HSE predicts that the Si dangling bond backed by N_2O, with added F, in the interface region of Si2N2O on a Si(001) substrate (3.5 Å deep in a-Si2N2O, measured from interface 1) (remark: one site in one model; the site was built around H, so may be tight; a lower structure may be missing; not checked against measurements) has a F binding energy (positive if bound) relative to interstitial F 3.3 Å into amorphous Si2N2O, Fermi level at the VBM of Si of 4.36 eV, a F passivation (binding) energy vs. interstitial F at 3.3 Å depth in amorphous Si2N2O, EF − EV = Eg/2 in Si, positive if bound of 3.80 eV and a binding energy of F relative to an interstitial F 3.3 Å into the amorphous Si2N2O, EF at the conduction-band minimum of Si (positive = bound) of 3.23 eV.